Simulation summary

Q: What does r2SCAN give for LaMn7O12 in Im-3 (at 4 GPa)?
A: The mean atomic volume is 10 A^3/atom.

Task: estimate the PET-OMat-S (machine-learned potential) result for Hf5TiRh4 in P4/mmm (remark: without LO-TO splitting).
Answer: highest Γ-point phonon frequency 228 1/cm